First-principles data

HSE06 run on Ca26ThC27Se9 (space group P3m1, No. 156) finished: net magnetization = 0.00 μB per atom
r²SCAN run on Cu4Ge3O8(AsO4) (space group Pmm2, No. 25) finished: net magnetization = 0.00 μB per atom
r²SCAN run on CsTa3Te2S4 (space group Amm2, No. 38) finished: net magnetization = 0.00 μB per atom
r²SCAN run on CsYSiS4 (space group P212121, No. 19) finished: net magnetization = 0.00 μB per atom
r2SCAN+rVV10 run on NaNb6Ge6Sb6 (space group P4/nmm, No. 129) finished: net magnetization = 0.00 μB per atom
r2SCAN+rVV10 run on Mg4N2S (space group Pnma) finished: net magnetization = 0.00 μB per atom
r2SCAN+rVV10 run on Cs2GeCl4 (space group Pnma) finished: net magnetization = 0.00 μB per atom
r²SCAN run on Mg12Cu2Zn7 (space group P-3) finished: net magnetization = 0.00 μB per atom
r²SCAN run on Ag2TiAl (space group P4mm) (remark: the magnetic order is undecided) finished: net magnetization = 0.00 μB per atom
r²SCAN run on Ge3TeSe2 (space group Pnma, No. 62) finished: net magnetization = 0.00 μB per atom
r²SCAN run on LiIrSi2 (space group Cmcm, No. 63) finished: net magnetization = 0.00 μB per atom
PBEsol run on BaSc2Se4 (space group Cmcm, No. 63) finished: net magnetization = 0.00 μB per atom
r²SCAN run on Mo13Sb2 (space group I4/mmm, No. 139) finished: net magnetization = 0.00 μB per atom
r²SCAN run on SrMg3Pt2Ga2 (space group P3m1) finished: net magnetization = 0.00 μB per atom
r²SCAN run on Ra2ZrTaO6 (space group P63/mmc, No. 194) finished: net magnetization = 0.00 μB per atom
HSE06 run on Mg3CdS4 (space group Pmn21, No. 31) finished: net magnetization = 0.00 μB per atom
r2SCAN+rVV10 run on Cu3TaPdTe4 (space group P-43m, No. 215) finished: net magnetization = 0.00 μB per atom
r²SCAN run on Y3Pt4 (space group R-3) finished: net magnetization = 0.00 μB per atom
r²SCAN run on Na3Mg2NbO6 (space group P6322) finished: net magnetization = 0.00 μB per atom
r²SCAN run on Ca2Ni7 (space group R-3m, No. 166) (remark: the magnetic order is undecided) finished: net magnetization = 0.33 μB per atom
r²SCAN run on Y4Ge2N (space group I4/mmm, No. 139) finished: net magnetization = 0.00 μB per atom
r2SCAN+U run on La2WO6 (space group P321, No. 150) finished: net magnetization = 0.00 μB per atom
r²SCAN run on YZr2V3N3 (space group Pmm2) finished: net magnetization = 0.00 μB per atom
HSE06 run on Ca2RhNbO6 (space group P21/c, No. 14) finished: net magnetization = 0.00 μB per atom